Computed values

formula; space group; system; functional; remark; result
monoclinic YScGa2N4; No. 10; neutral nitrogen monovacancy (next to 3 Ga, 1 Sc and 2 Y), calculated in a cell of 32 atoms; MS-B86bl; -; "net spin moment of the cell 0.999 μB; largest spin moment on one atom 0.165 μB"
monoclinic Y2ScC; No. 15; -; HSEsol; -; "density of states within about 0.4 eV of the Fermi level 0.785 states/eV per atom; energy of mixing from Y3C and Sc3C in the Immm structure 34.98 meV/atom"
hexagonal LaZnSi (11-20); No. 187; 10.4 Å slab; r2SCAN; -; density of states within about 0.2 eV of the Fermi level 0.709 states/eV per atom
Zr2HfSiO8; I-4; -; HSE06; doubtful: it includes the strain energy of another functional's geometry; energy of mixing from ZrHfO4 and ZrSiO4 in the I41/a structure -5.625 meV/atom
monoclinic Be6Cd2Zn4Te11Br; No. 8; dopants on nearby sites; r2SCAN; doubtful; "net spin moment of the cell 0.222 μB; largest spin moment on one atom 0.049 μB; interaction energy of the pair (negative for attraction) -0.858 eV"
tetragonal KMoPO5Cl (1 0 0); No. 129; 9.7 Å slab; HSE06; -; "mean distance to the nearest neighbour 1.791 Å; distance between the film's outermost nuclei 8.891 Å; shortest distance between two atoms 1.479 Å"
Zr4AuGe; P4/mcc; -; PET-OMat-S (machine-learned potential); -; volume 20.8 Å³ per atom
ordered Sb2S0.5Se0.5Te2; -; neutral antimony monovacancy (site 4 of 4) in a sheet, calculated in a cell of 20 atoms; revTPSS; doubtful; "net spin moment of the cell 0.003 μB; largest spin moment on one atom 0.000 μB"
hexagonal Be2Zr (11-20); No. 191; 9.5 Å slab; LDA; doubtful: it includes the strain energy of another functional's geometry; surface energy 2.59 J/m²
monoclinic ordered In0.5Al0.25Ga0.25Se; No. 6; -; PBEsol; -; "hole mass (harmonic mean over directions) 0.300 m_e; shear modulus (Hill average) 22.43 GPa; Young's modulus (Hill average) 55.16 GPa; highest zone-centre vibration of the computed cell 353.9 cm⁻¹; energy of mixing from InGaSe2 and InAlSe2 in the Pmn21 structure 1.884 meV/atom; Poisson's ratio (Hill average) 0.230"
ScPtPdNi; Pmmm; neutral Ni vacancy, 32-atom cell; PBEsol; -; "density of states within about 0.4 eV of the Fermi level 0.854 states/eV per atom; spin polarisation near the Fermi level -10.65 %; net spin moment of the cell 1.435 μB; largest spin moment on one atom 0.175 μB"
MnCr2O8; P-3; sheet, 2 layers; rVV10; -; net magnetic moment 0.27 μB per atom
triclinic Pb4Hf2Ti2SeO11; No. 1; dopants on nearby sites; HSE06; -; "lattice constant a 7.771 Å; lattice constant b 9.258 Å; lattice constant c 10.13 Å; shortest distance between the two Se atoms 3.692 Å"
In2PAs; Pmm2; neutral In vacancy (site 3 of 5), 32-atom cell, from the pure elements; HSE06; doubtful: it includes the strain energy of another functional's geometry; formation energy 4.54 eV
orthorhombic P2S3; No. 31; substitutional arsenic impurity at the phosphorus site, 1-in-16 replacement; PBEsol+D3(BJ); doubtful: it includes the strain energy of another functional's geometry; substitution energy 0.13 eV
monoclinic CaLaCuTe3; No. 11; -; PBEsol; -; "shear modulus (Hill average) 13.47 GPa; Young's modulus (Hill average) 35.98 GPa; Poisson's ratio (Hill average) 0.336; longitudinal speed of sound in a polycrystal 3.091 km/s; transverse speed of sound in a polycrystal 1.537 km/s"